Relaxed structures from a DFT study of Cu on In's site at the P core of the 90° Shockley partial in InP (F-43m)

They can include metastable forms and reference structures, such as a clean host or a free molecule. Learned potentials proposed many of the starting structures, and made any amorphous part.

The defect in the dipole's cell (CuIn287P288, charge +1, net moment 1 μB), relaxed in r2SCAN:
576
Lattice="20.4103 -20.5032 0.021 22.9027 20.5032 -0.0398 0 0 16.707" pbc="T T T"
P 11.418 -10.693 0.02
In 21.089 -9.821 0.004
P 21.138 -7.262 0.006
P 28.304 -7.255 0.003
In 8.951 -6.406 0.012
In 23.549 -6.396 0.005
In 30.702 -6.407 0.027
P 30.769 -3.851 0.016
P 37.677 -3.903 0.01
P 8.859 -3.839 0.009
P 23.695 -3.837 0.001
In 18.927 -2.986 0.003
In 26.105 -2.952 -0.001
P 3.572 -0.448 0.019
P 19.324 -0.446 0.004
In 8.174 0.44 0.037
P 36.878 2.946 0
P 22.064 2.987 -0.006
P 15.009 3.11 -0.007
In 17.389 3.914 0.002
In 24.491 3.857 -0.008
P 24.598 6.414 -0.005
P 17.441 6.454 0.009
In 27.025 7.247 0.002
In 34.304 7.218 0
In 19.838 7.29 -0.002
P 12.65 9.814 -0.01
P 19.84 9.84 0.005
P 27.053 9.812 -0.008
In 15.044 10.656 0.036
In 22.238 10.694 -0.01
In 29.476 10.652 0.006
P 29.441 13.223 -0.019
P 22.182 13.252 -0.017
In 17.383 14.053 0.003
In 24.586 14.096 -0.025
In 19.627 17.501 -0.03
P 31.896 6.295 0.05
P 14.999 13.2 0.094
In 14.556 0.602 0.203
In 31.915 3.687 0.177
In 33.144 -2.986 0.31
P 33.791 -0.485 0.992
In 12.048 0.636 1.431
P 35.917 -0.577 1.744
P 12.746 -3.722 1.945
In 12.67 -6.316 2.036
P 30.273 -0.5 2.031
In 25.391 0.437 1.994
In 40.851 0.448 2.031
P 11.438 3.066 2.007
In 6.754 3.904 2.03
In 13.802 3.975 2.047
In 9.066 7.31 2.038
In 23.223 17.509 2.043
P 22.861 20.059 2.027
P 17.634 -17.506 2.083
In 20.038 -16.648 2.087
P 19.918 -14.095 2.089
P 27.092 -14.059 2.074
In 15.018 -13.288 2.096
In 22.319 -13.236 2.087
P 15.034 -10.701 2.091
P 22.29 -10.682 2.088
P 29.451 -10.661 2.082
In 31.861 -9.872 2.092
In 10.215 -9.797 2.113
In 17.459 -9.833 2.094
In 24.688 -9.813 2.089
P 17.515 -7.262 2.1
P 24.727 -7.262 2.089
P 31.842 -7.342 2.096
P 10.234 -7.203 2.097
In 19.943 -6.406 2.095
In 27.127 -6.404 2.088
P 27.237 -3.854 2.078
P 5.218 -3.839 2.096
P 20.095 -3.845 2.101
In 36.466 -3.089 2.097
In 7.639 -2.966 2.129
In 22.525 -2.968 2.085
In 29.623 -2.973 2.099
In 15.28 -2.944 2.067
P 15.855 -0.443 2.149
P 22.935 -0.428 2.061
In 4.757 0.432 2.11
In 18.248 0.432 2.128
P 4.401 2.977 2.068
P 18.499 2.985 2.092
P 25.71 2.986 2.063
In 35.476 3.666 2.083
In 28.18 3.801 2.069
In 20.901 3.855 2.089
P 35.507 6.282 2.067
P 21.002 6.411 2.088
P 28.247 6.374 2.079
P 13.847 6.499 2.086
In 30.692 7.194 2.133
In 16.255 7.288 2.098
In 23.407 7.274 2.085
P 16.245 9.829 2.119
P 23.434 9.835 2.081
P 30.71 9.787 2.092
In 18.638 10.678 2.094
In 25.848 10.682 2.079
P 18.583 13.228 2.094
P 25.808 13.247 2.067
In 20.969 14.092 2.074
In 28.225 14.096 2.07
P 20.837 16.648 2.055
In 34.213 -6.49 2.221
P 7.222 -0.414 2.218
P 33.071 2.622 2.245
P 34.129 -3.957 2.41
Cu 32.352 0.375 2.577
P 12.184 -0.403 3.851
P 39.564 -0.429 4.048
In 28.901 0.397 3.983
In 37.062 0.429 3.979
In 11.603 -2.912 4.093
P 26.477 -0.439 4.116
In 1.133 0.433 4.144
P 14.91 2.987 4.125
P 36.854 2.972 4.139
P 7.921 3.126 4.146
In 39.285 3.833 4.124
In 10.308 3.979 4.1
P 10.266 6.506 4.125
P 24.438 16.642 4.136
In 19.625 17.535 4.127
P 21.236 -17.52 4.175
In 23.625 -16.649 4.176
P 16.28 -14.108 4.177
P 23.511 -14.1 4.177
In 18.696 -13.249 4.176
In 25.899 -13.235 4.173
P 11.421 -10.708 4.19
P 18.679 -10.688 4.177
P 25.86 -10.69 4.177
In 13.829 -9.789 4.169
In 21.091 -9.829 4.177
In 28.253 -9.845 4.173
P 21.141 -7.271 4.177
P 28.256 -7.311 4.178
P 13.861 -7.197 4.152
In 30.667 -6.552 4.19
In 16.312 -6.377 4.185
In 23.548 -6.4 4.174
In 9.024 -6.29 4.187
P 30.652 -4.04 4.157
P 37.686 -3.879 4.186
P 16.429 -3.809 4.196
P 23.689 -3.845 4.17
P 9.052 -3.674 4.185
In 3.937 -3.011 4.176
In 18.901 -2.97 4.185
In 26.098 -2.976 4.159
P 3.547 -0.461 4.158
P 19.344 -0.434 4.244
In 14.643 0.428 4.206
In 21.787 0.436 4.181
P 29.365 2.926 4.176
P 22.084 2.986 4.169
In 17.315 3.843 4.171
In 24.511 3.848 4.154
P 31.895 6.26 4.219
P 17.405 6.4 4.185
P 24.615 6.413 4.165
In 34.301 7.198 4.153
In 12.666 7.319 4.173
In 19.806 7.256 4.176
In 27.041 7.26 4.162
P 12.644 9.85 4.178
P 19.825 9.811 4.178
P 27.078 9.833 4.162
In 15.051 10.649 4.212
In 22.223 10.676 4.17
In 29.504 10.695 4.169
P 22.172 13.234 4.162
P 29.504 13.285 4.152
In 17.385 14.071 4.181
In 24.574 14.083 4.153
In 8.263 0.618 4.316
In 31.894 3.632 4.277
P 15.016 13.186 4.26
In 32.903 -2.98 4.464
P 32.223 -0.488 4.959
In 10.963 0.633 5.798
P 30.202 -0.62 5.936
P 36.13 -0.494 6.137
In 40.811 0.434 6.141
In 29.599 -3.104 6.23
In 25.377 0.451 6.232
P 4.398 2.986 6.243
P 11.431 3.09 6.194
In 28.143 3.833 6.232
In 13.851 3.888 6.237
P 13.837 6.435 6.247
P 35.56 6.389 6.248
In 9.069 7.306 6.224
In 25.847 10.669 6.249
P 25.803 13.234 6.239
In 20.966 14.097 6.245
In 28.219 14.08 6.235
P 20.827 16.656 6.218
In 23.215 17.517 6.219
P 22.852 20.069 6.183
P 17.608 -17.516 6.257
In 20.02 -16.66 6.262
P 19.907 -14.103 6.267
P 27.093 -14.058 6.271
In 15.068 -13.232 6.265
In 22.31 -13.245 6.267
P 15.054 -10.661 6.256
P 22.281 -10.689 6.268
P 29.453 -10.66 6.262
In 10.217 -9.802 6.274
In 17.479 -9.819 6.264
In 24.679 -9.823 6.263
In 31.857 -9.85 6.291
P 17.53 -7.257 6.26
P 24.712 -7.272 6.266
P 31.843 -7.317 6.3
P 10.231 -7.206 6.273
In 19.956 -6.404 6.265
In 27.113 -6.431 6.266
In 12.667 -6.323 6.259
P 5.207 -3.859 6.255
P 27.2 -3.883 6.261
P 20.105 -3.847 6.262
P 12.734 -3.725 6.26
In 7.625 -2.979 6.252
In 22.533 -2.974 6.26
In 36.494 -3.036 6.269
In 15.244 -2.922 6.302
P 7.06 -0.457 6.292
P 22.951 -0.436 6.265
In 4.657 0.437 6.251
In 18.099 0.438 6.309
P 18.478 2.981 6.261
P 25.693 2.997 6.253
In 20.893 3.843 6.252
In 35.636 3.823 6.272
In 6.759 3.905 6.264
P 20.998 6.403 6.261
P 28.237 6.396 6.257
In 30.683 7.208 6.276
In 16.237 7.27 6.275
In 23.408 7.263 6.251
P 16.238 9.815 6.297
P 23.433 9.825 6.255
P 30.707 9.797 6.258
In 18.635 10.664 6.264
P 18.585 13.213 6.259
In 34.224 -6.476 6.357
P 15.618 -0.376 6.41
P 33.228 2.916 6.429
P 34.161 -3.935 6.453
In 33.799 0.409 6.757
P 10.534 -0.472 8.065
In 29.153 0.424 8.162
In 37.353 0.408 8.169
P 21.232 -17.524 8.349
In 25.898 -13.199 8.35
In 28.278 -9.803 8.349
P 13.891 -7.231 8.329
P 37.685 -3.921 8.346
P 16.478 -3.841 8.349
In 3.962 -3 8.349
In 11.28 -2.954 8.262
In 26.108 -2.953 8.34
P 39.747 -0.451 8.277
P 26.647 -0.429 8.26
In 1.124 0.426 8.332
In 21.754 0.44 8.332
P 36.886 2.94 8.346
P 7.943 2.996 8.325
P 22.066 2.988 8.346
P 29.396 2.969 8.309
P 15.009 3.111 8.346
In 10.286 3.947 8.297
In 24.493 3.856 8.338
In 39.294 3.851 8.321
P 24.6 6.413 8.346
P 10.258 6.477 8.307
In 27.027 7.248 8.347
In 34.31 7.23 8.34
In 12.665 7.281 8.333
P 12.649 9.814 8.342
P 27.054 9.812 8.343
In 29.479 10.648 8.348
In 22.238 10.693 8.343
P 29.442 13.22 8.33
P 22.18 13.252 8.335
In 17.387 14.039 8.347
In 24.585 14.095 8.328
P 24.454 16.656 8.307
In 19.631 17.497 8.317
In 23.621 -16.654 8.354
P 16.284 -14.092 8.358
P 23.518 -14.099 8.354
In 18.7 -13.238 8.358
P 11.42 -10.684 8.371
P 18.678 -10.677 8.357
P 25.878 -10.654 8.353
In 13.841 -9.809 8.351
In 21.09 -9.82 8.356
P 21.139 -7.261 8.358
P 28.303 -7.255 8.357
In 8.951 -6.406 8.363
In 16.334 -6.401 8.352
In 23.55 -6.394 8.355
In 30.702 -6.413 8.379
P 30.78 -3.855 8.363
P 8.858 -3.84 8.362
P 23.697 -3.835 8.352
In 18.929 -2.985 8.355
P 3.571 -0.449 8.373
P 19.329 -0.445 8.356
In 8.173 0.438 8.39
In 17.39 3.916 8.355
P 31.888 6.344 8.386
P 17.441 6.457 8.362
In 19.838 7.291 8.351
P 19.839 9.841 8.356
In 15.042 10.66 8.383
P 14.995 13.205 8.431
In 31.877 3.761 8.452
In 33.185 -3.072 8.637
In 14.558 0.602 8.558
P 33.93 -0.606 9.239
In 12.05 0.636 9.783
P 36 -0.624 10.094
P 12.747 -3.718 10.297
In 25.389 0.443 10.341
P 17.634 -17.508 10.438
In 20.04 -16.649 10.441
P 19.918 -14.096 10.442
P 27.091 -14.061 10.428
In 15.029 -13.274 10.449
In 22.319 -13.237 10.44
P 15.038 -10.69 10.445
P 22.288 -10.682 10.441
P 29.449 -10.664 10.436
In 31.86 -9.878 10.445
In 17.463 -9.828 10.447
In 24.686 -9.815 10.443
P 24.722 -7.263 10.442
P 31.843 -7.348 10.449
P 10.235 -7.198 10.45
In 19.945 -6.404 10.448
In 27.121 -6.41 10.44
In 12.671 -6.312 10.389
P 27.226 -3.857 10.431
P 5.217 -3.842 10.449
In 22.526 -2.967 10.435
In 29.625 -3.03 10.448
In 15.281 -2.942 10.42
P 30.044 -0.492 10.357
P 22.936 -0.427 10.414
In 40.854 0.447 10.386
P 4.4 2.976 10.422
P 18.501 2.987 10.445
P 25.709 2.989 10.417
P 11.439 3.066 10.36
In 35.542 3.709 10.431
In 28.172 3.81 10.423
In 6.754 3.902 10.383
In 20.904 3.855 10.442
In 13.803 3.975 10.4
P 35.511 6.31 10.42
P 21.003 6.413 10.442
P 28.245 6.38 10.433
P 13.847 6.5 10.439
In 9.065 7.307 10.391
In 23.411 7.273 10.438
P 23.435 9.834 10.435
P 30.708 9.803 10.444
In 18.638 10.676 10.448
In 25.849 10.679 10.433
P 18.581 13.226 10.447
P 25.808 13.245 10.421
In 20.968 14.09 10.428
In 28.226 14.092 10.423
P 20.835 16.646 10.408
In 23.222 17.507 10.397
P 22.863 20.057 10.382
In 10.218 -9.791 10.464
P 17.517 -7.258 10.453
P 20.096 -3.843 10.453
In 36.508 -3.134 10.454
In 7.638 -2.968 10.482
P 15.86 -0.442 10.502
In 4.755 0.431 10.464
In 18.254 0.433 10.481
In 30.681 7.218 10.479
In 16.254 7.292 10.45
P 16.242 9.834 10.47
In 34.224 -6.521 10.577
P 7.22 -0.415 10.571
P 33.035 2.878 10.601
P 34.16 -3.99 10.764
In 32.354 0.406 11.001
P 12.184 -0.402 12.205
In 37.071 0.424 12.349
In 11.604 -2.911 12.447
P 39.567 -0.434 12.405
In 28.832 0.422 12.399
P 21.236 -17.521 12.53
In 23.624 -16.651 12.53
P 16.279 -14.107 12.531
P 23.51 -14.102 12.53
In 18.697 -13.249 12.53
In 25.898 -13.238 12.527
P 11.423 -10.694 12.545
P 18.679 -10.688 12.53
P 25.857 -10.693 12.53
In 28.25 -9.852 12.527
In 13.833 -9.782 12.525
In 21.091 -9.83 12.531
P 21.139 -7.271 12.531
P 28.248 -7.318 12.531
P 13.862 -7.191 12.505
In 30.661 -6.576 12.544
In 16.314 -6.374 12.539
In 23.546 -6.401 12.529
In 9.024 -6.29 12.541
P 30.64 -4.059 12.521
P 16.431 -3.807 12.55
P 23.683 -3.846 12.524
P 9.052 -3.674 12.538
In 3.936 -3.013 12.529
In 18.903 -2.968 12.538
In 26.092 -2.982 12.518
P 3.546 -0.463 12.513
P 26.438 -0.437 12.487
In 1.131 0.432 12.501
In 21.792 0.436 12.537
P 29.359 2.942 12.538
P 14.911 2.988 12.478
P 22.087 2.987 12.524
P 36.855 2.969 12.5
P 7.921 3.125 12.499
In 17.315 3.845 12.523
In 24.513 3.848 12.514
In 39.29 3.834 12.48
In 10.308 3.978 12.453
P 17.404 6.402 12.537
P 24.617 6.412 12.521
P 10.266 6.504 12.479
In 34.311 7.218 12.516
In 12.665 7.317 12.528
In 19.806 7.257 12.529
In 27.043 7.258 12.524
P 12.644 9.848 12.532
P 19.824 9.813 12.533
P 27.079 9.832 12.518
In 22.223 10.676 12.524
In 29.504 10.695 12.53
P 22.17 13.234 12.516
P 29.504 13.285 12.508
In 17.389 14.058 12.543
In 24.573 14.082 12.507
P 24.436 16.641 12.491
In 19.631 17.53 12.486
P 37.696 -3.893 12.56
P 19.348 -0.434 12.598
In 14.645 0.428 12.558
P 31.882 6.338 12.593
In 15.052 10.643 12.571
P 15.018 13.178 12.628
In 8.262 0.617 12.668
In 31.857 3.757 12.69
In 32.926 -3.108 12.848
P 32.252 -0.627 13.484
In 10.966 0.633 14.154
P 30.176 -0.626 14.311
P 36.106 -0.494 14.496
In 40.804 0.433 14.504
P 11.431 3.091 14.548
P 22.847 20.069 14.54
P 17.606 -17.517 14.614
In 20.019 -16.661 14.616
P 19.906 -14.104 14.622
P 27.093 -14.059 14.624
In 15.068 -13.231 14.621
In 22.309 -13.247 14.621
P 15.053 -10.66 14.61
P 22.279 -10.691 14.622
P 29.453 -10.661 14.616
In 31.858 -9.851 14.646
In 10.217 -9.8 14.635
In 17.478 -9.819 14.618
In 24.677 -9.825 14.618
P 17.53 -7.257 14.614
P 24.707 -7.275 14.621
P 10.231 -7.205 14.629
In 19.955 -6.404 14.62
In 27.108 -6.437 14.623
In 12.667 -6.322 14.615
P 5.208 -3.858 14.609
P 27.186 -3.889 14.618
P 20.103 -3.848 14.616
P 12.735 -3.725 14.613
In 29.583 -3.117 14.597
In 7.626 -2.98 14.606
In 22.532 -2.975 14.618
In 36.493 -3.035 14.632
P 7.062 -0.457 14.646
P 22.948 -0.437 14.628
In 4.659 0.437 14.605
In 25.373 0.452 14.62
P 4.399 2.986 14.597
P 18.478 2.981 14.613
P 25.694 2.997 14.615
In 20.893 3.842 14.606
In 28.149 3.824 14.619
In 35.635 3.829 14.633
In 6.76 3.904 14.618
In 13.851 3.888 14.591
P 13.837 6.434 14.601
P 20.998 6.403 14.614
P 28.237 6.391 14.621
P 35.558 6.393 14.607
In 9.069 7.305 14.577
In 16.238 7.267 14.629
In 23.407 7.263 14.606
P 23.433 9.825 14.609
P 30.705 9.804 14.626
In 18.635 10.664 14.623
In 25.847 10.669 14.605
P 18.585 13.214 14.626
P 25.803 13.234 14.593
In 20.967 14.097 14.601
In 28.219 14.08 14.59
P 20.828 16.656 14.58
In 23.216 17.517 14.576
P 31.844 -7.318 14.657
In 34.229 -6.487 14.733
In 15.245 -2.922 14.655
In 18.099 0.438 14.661
In 30.676 7.219 14.677
P 16.239 9.812 14.656
P 15.618 -0.375 14.763
P 33.22 2.931 14.781
P 34.169 -3.945 14.868
In 33.82 0.454 15.222
P 10.534 -0.473 16.42
In 37.326 0.413 16.537
In 11.281 -2.955 16.616
P 26.665 -0.436 16.632
P 39.725 -0.449 16.637
In 29.2 0.384 16.628
P 21.233 -17.523 16.703
In 23.622 -16.654 16.707
P 16.283 -14.093 16.713
P 23.519 -14.098 16.707
In 18.698 -13.24 16.712
In 25.898 -13.198 16.703
P 18.676 -10.678 16.711
P 25.879 -10.653 16.706
In 13.838 -9.815 16.707
In 28.278 -9.802 16.703
P 13.889 -7.235 16.684
In 16.332 -6.403 16.706
P 16.476 -3.843 16.703
In 3.963 -2.998 16.703
In 1.125 0.427 16.686
In 21.747 0.439 16.691
P 29.413 2.941 16.677
P 7.943 2.997 16.679
In 39.286 3.85 16.676
In 10.287 3.948 16.651
P 10.258 6.478 16.661
In 12.665 7.281 16.688
P 24.456 16.657 16.662
